Calculated properties

compound & symmetry & case & theory & remark & result \\
\hline
gas-phase reaction Cu(iPr-amd) + H2O → Cu(OH) + HiPr-amd & - & iPr-amd: N,N'-diisopropylacetamidinato & ωB97M(2)//PBE0-D3(BJ) & not checked against measurements & reaction enthalpy at 298 K 54.6 kJ/mol \\
wurtzite-structure ZnO with 8.33% of its cation sites occupied by Ca & - & zero external stress, random alloy modelled by one Zn$_{44}$Ca$_{4}$O$_{48}$ SQS, no domain walls & LDA & the same calculation in r2SCAN+rVV10 missed its lab check & piezoelectric constant d33 16.9 pm/V; piezoelectric constant d31 -7.9 pm/V; piezoelectric constant d15 -13.7 pm/V; piezoelectric constant d33,f of a clamped film (along c) 7.35 pm/V \\
amorphous HfO2 with 6.7 OH per nm² & - & reaction O-H* + HfCp(OMe)3 → O-Hf(C5H5)(OMe)2* + MeOH (HfCp(OMe)3 = (cyclopentadienyl)trimethoxohafnium) at a full inhibitor layer of bis(dimethylamino)dimethylsilane (bound by SiMe2(NMe2)2 + H* → SiC4H12N* + C2H7N; 1.7 per nm²), 1.19 nm² cell & r2SCAN+rVV10 & not checked against measurements; includes a rearrangement of the surface; one patch of a glass that a learned potential made; the top may be a constrained point on the way into the layer & transition-state energy (relative to the separated reactants) -0.06 eV; shift of the transition-state energy by the inhibitor (inhibited less uninhibited surface, each at its best site) 1.94 eV \\
tungsten & No. 229 & suspended (110)-oriented film, 0.45 nm in thickness,, 2-layer slab & PBEsol on rescaled r2SCAN geometries & this method missed its lab check on elements' work functions & work function 4.65 eV \\
SiBr$_{3}$* → SiBr$_{2}$* + Br* on the Si-terminated TaSi$_{2}$(10$\bar{1}$2) surface & - & - & RPBE//rev-vdW-DF2 & - & activation barrier from the adsorbed reactant 0.17 eV \\
rutile TiO2 with 1 Al for Ti and 1 F for O in 8 formula units & - & lowest arrangement found, (101) film clamped to the lattice of IrO2, space group P1, the ideal rutile cell's axes & LDA & not checked against measurements; for one orientation of the dopants & lattice constant a 4.591 Å; lattice constant b 4.440 Å; lattice constant c 2.921 Å; volume per formula unit 29.77 Å³; largest deviation of a cell angle from 90° 0.7 degrees \\
hydrogen-covered (110) surface of silicon & - & reaction SnCl2(g) + H* → SnHCl2* (insertion in a surface bond) at a surface Si atom, lateral cell size 1.25 nm² & RPBE//r2SCAN+rVV10 & not checked against measurements & adsorption energy before reaction (negative if bound) 0.08 eV; reaction energy (from the separated reactants to the product) 0.45 eV \\
bare Co(0001) surface & - & surface Co atom (bonded to 9 Co, and to Si and Cl of the adsorbate; 0.2 Å above the adsorbate-free surface's top heavy atom) beside reacted Si(nPr)Cl3 (split into C3H7ClSi (on Co) and 2 × Cl (on Co)), adsorbed at a surface density of 1.19 × 10¹⁴ per cm² & RPBE ΔSCF on r2SCAN+rVV10 geometries & its lab check passed, but had no case like this; other products may be lower; about the mean of a spin-split line & core-level Co 2p3/2 binding-energy shift (relative to the substrate's own line) -0.16 eV \\